DFT results

| Formula | Symmetry | Case | Functional | Remark | Result |
|---|---|---|---|---|---|
| Cd3ZnS3Se | No. 38 | indium incorporated on the cadmium sublattice (InCd) (next to 2 S and 2 Se), 1 in 12 | r²SCAN+D4 | doubtful: it includes the strain energy of another functional's geometry | substitution energy 0.9 eV |
| CoIn5(100) surface | No. 140 | 3.5 Å film | WC | doubtful: the smearing may have much effect on the result | net magnetization 0.0 μB/atom |
| Fe2Pt2PdNi2(100) surface | No. 12 | 8.1 Å film | rMS-RPBEl | - | WF 4.3 eV |
| BaCaSnSb2 | No. 5 | - | HSE | - | calculated energy band gap 0.0 eV |
| TaMnCo2 | Fm-3m | neutral Ta vacancy, 32-atom cell | r²SCAN | - | mean outward relaxation of the nearest neighbours around the defect 0.027 Å; largest displacement magnitude among host-lattice atoms 0.063 Å |
| Ga3NPAs(010) surface | No. 44 | 5.5 Å film | mBEEF | doubtful: it includes the strain energy of another functional's geometry | E_surf 0.8 J/m^2 |
| Mg4TiPt5 | P4/mmm | (110) surface, 8.3 Å film | v2-sregTM | - | WF 4.2 eV |
| IrGe4 | P3121 | Au substituting for Ge (site 1 of 3), 1 in 24 | r²SCAN+rVV10 | - | near-Fermi-level density of states (DOS, window half-width ≈ 0.4 eV) 0.254 states/eV per atom |
| HfTiGe2O8 | No. 44 | neutral titanium-on-germanium antisite defect (TiGe) (site 2 of 2), 24-atom cell, from the pure elements | HSE | - | defect formation energy -4.9 eV |
| La2Pd4GaAs3 | No. 115 | - | r²SCAN | - | near-Fermi-level density of states (DOS, window half-width ≈ 0.4 eV) 0.441 states/eV per atom |
| Ag2O3 | Fdd2 | Pd substituting for Ag, 1 in 12 | r²SCAN | - | substitution energy -0.6 eV |
| γ-germanium nitride | No. 227 | rhodium incorporated on the germanium sublattice (RhGe) (4-fold site), 1 in 12 | GGA-PBEsol | - | substitution energy 3.7 eV |
| Al4NP3 | No. 160 | - | DFT-LDA | - | directionally averaged hole effective mass (harmonic mean) 0.346 m_0 |
| Y2PtTe | - | (11-20)-cut slab, about 12 Å thick (on the ordered crystal's own axes), with Ni for the outermost Pt | r²SCAN | doubtful: the average over energy may be far from the value at the Fermi level itself, and can even change the other way | near-Fermi-level density of states (DOS, window half-width ≈ 0.2 eV) 0.362 states/eV per atom |
| La5Y3Sb8 | No. 166 | neutral lanthanum vacancy defect (VLa) (site 3 of 3), 32-atom cell | HSE | - | calculated gap between the highest occupied and lowest unoccupied levels 0.000 eV |
| TiAuAl | No. 216 | - | GGA-PBEsol | - | modulus of rigidity (Hill average) 58.24 GPa; Young's modulus (Voigt–Reuss–Hill average) 152.1 GPa; second-order elastic constant C11 185.4 GPa; second-order elastic constant C12 102.7 GPa; second-order elastic constant C44 73.31 GPa |